Computed values

We ran r²SCAN+rVV10 on the reaction O-[C3H9Si]* + MoO2Cl2 → O-MoO2Cl* + [C3H9Si]Cl at a full inhibitor layer of (dimethylamino)trimethylsilane (bound by SiMe3(NMe2) + H* → SiC3H9* + C2H7N; 2.8 per nm²), less one molecule per cell, on a-SiO₂ with an OH site density of 4.1 sites/nm² (lateral cell area: 1.45 nm²) (remark: one patch of a glass that a learned potential made; the slab has a lower form) and found that its Si–Cl distance of the forming or breaking bond in the activated complex is 2.52 angstrom, its Mo–O distance of the forming or breaking bond in the activated complex is 2.10 angstrom, its Si–O distance of the forming or breaking bond in the activated complex is 2.14 angstrom and its Mo–Cl distance of the forming or breaking bond in the activated complex is 2.47 angstrom.
We ran r²SCAN on ditantalum silicide [I4/mcm] (remark: not checked against measurements) and found that its Ta s contribution to the projected density of states at the Fermi level is 4 %, its percentage Ta p character of the projected density of states at the Fermi level is 5 %, its Ta d contribution to the projected density of states at the Fermi level is 85 %, its percentage Si p character of the projected density of states at the Fermi level is 4 % and its Si d contribution to the projected density of states at the Fermi level is 2 %.
When the gas-phase ion-pair formation e⁻ + IrMe → Ir⁻ + CH3⁺ + e⁻ is calculated with r²SCAN-D4//ωB97X-D3(BJ) (remark: not checked against measurements), the thermochemical reaction threshold ΔE(0 K) is 11.44 eV.
We ran HSE06 (partly with r²SCAN force constants) + T-matrix and Boltzmann transport on an interstitial copper atom in zinc-blende boron phosphide [F4̄3m] (net charge +1 per defect, number density 1 x 10^20/cm^3, scattering by free charge carriers excluded) (remark: the same calculation in r2SCAN missed its lab check on dopants that give free carriers) and found that its mean phonon-defect scattering rate at 1.5 THz (force-constant perturbation only) is 0.031 ns⁻¹, its mean phonon-defect scattering rate at 2 THz (force-constant perturbation only) is 0.10 ns⁻¹, its mean phonon-defect scattering rate at 3 THz (force-constant perturbation only) is 0.56 ns⁻¹, its mean phonon-defect scattering rate at 4 THz (force-constant perturbation only) is 2.0 ns⁻¹, its mean phonon-defect scattering rate at 6 THz (force-constant perturbation only) is 16 ns⁻¹ and its mean phonon-defect scattering rate at 8 THz (force-constant perturbation only) is 45 ns⁻¹.
We ran scalar-relativistic r²SCAN on a two-atom system of uncharged K and Cr in free space (lowest state found, positive when the dipole vector (− to +) points toward Cr) and found that its electric dipole moment at an internuclear distance of 1.8 Å is -5.19 D, its electric dipole moment at an internuclear distance of 2 Å is -4.85 D, its electric dipole moment at an internuclear distance of 2.2 Å is -4.60 D, its electric dipole moment at an internuclear distance of 2.4 Å is -4.55 D, its electric dipole moment at an internuclear distance of 2.6 Å is -4.51 D and its electric dipole moment at an internuclear distance of 2.8 Å is -4.44 D.
We ran scalar-relativistic PBE0 on a two-atom system of uncharged Sc and Pt in free space (pair energy minus the sum of the isolated-atom energies, lowest state found) (remark: not checked against measurements) and found that its interaction energy at a separation of 0.3 Å is 9245.9 eV, its interaction energy at a separation of 0.35 Å is 6196.1 eV, its interaction energy at a separation of 0.4 Å is 4254.1 eV, its interaction energy at a separation of 0.45 Å is 2992.1 eV, its interaction energy at a separation of 0.5 Å is 2160.9 eV and its interaction energy at a separation of 0.6 Å is 1200.4 eV.
When 1.56 at.% Te-substituted Si (Fd-3m, impurity density 7.7×10²⁰ cm⁻³) (periodic dopants in the neutral charge state, lattice vectors of the r2SCAN-relaxed undoped host, spin-orbit effects omitted) is calculated with r²SCAN (remark: the same calculation in HSE06 missed its lab check), the theoretical energy gap change of the dopant-free host with an equal number of excess electrons in a homogeneous neutralizing background is -0.016 eV, the electron optical effective mass (undoped host, same electron concentration, jellium background) is 0.368 m0 and the bare plasma frequency ω_p of the dopant-free host with equally many electrons in jellium is 2.41 eV.
We ran r²SCAN-D4//ωB97X-D3(BJ) on the gas-phase dissociative electron attachment e⁻ + Sn(acac)2 → Sn(acac) + acac⁻ (acac: acetylacetonato) (remark: not checked against measurements) and found that its thermochemical reaction threshold ΔE(0 K) is 0.84 eV.
We ran r²SCAN+rVV10 on VOCl₃ adsorbed on hydroxylated α-Al₂O₃(0001) with 15.3 × 10¹⁴ bridging OH per cm² (molecular adsorption, coverage 0.73 nm⁻²) and found that its surface preparation energy (distortion to the adsorption geometry) is 0.01 eV, its adsorbate preparation energy is 0.04 eV, its interaction energy of adsorbate and substrate frozen in their adsorbed geometries is -0.57 eV, its nonlocal correlation contribution to the adsorption energy (dispersion) is -0.31 eV, its change in vibrational zero-point energy (ZPE) due to adsorption is 0.01 eV and its highest harmonic wavenumber of the adsorbate is 1091 cm⁻¹.
When an O atom (bonded to 2 In and 2 Zn at 1.96 to 2.27 Å) in amorphous mixed oxide of indium, gallium and zinc in the atomic proportions 1:3:6 (quenched, defect-free, sample ID 3) is calculated with r²SCAN (remark: such values missed their lab check; a learned potential made the glass; the sign means little, as η is near 1), the C_Q (e²qQ/h) of ¹⁷O is 2.25 MHz and the η (EFG) is 0.96.
We ran r²SCAN on a gallium vacancy defect in beta-gallium(III) oxide [C2/m] (4-coordinate Ga site, mean Ga–O bond length 1.84 Å, spin-only moments 1 μB (charge 0) and 2 μB (charge -1), charge 0 in a higher-lying local minimum) (remark: one charge is never the lowest (negative U); may be a broken-symmetry spin state; from an extrapolated curve; such values missed their lab check) and found that its relaxation energy in charge state 0, from the equilibrium geometry of charge state -1 is 0.72 eV and its Huang–Rhys S of the final charge state 0 after a vertical transition at the geometry of charge state -1 is 18.
When an ordered monolayer of the alcohol C12H26O (R-OH → RO* + H*, R = dodecyl, H* on a surface anion) on (001) face of bare monoclinic HfO₂ (areal density 2.53 nm⁻², 2-molecule supercell) is calculated with rev-vdW-DF2 (remark: this kind of calculation missed its lab check; such changes were mostly too negative; includes a rearrangement of the surface), the work function change upon coating (vacuum level shift, no band bending) is -0.98 eV.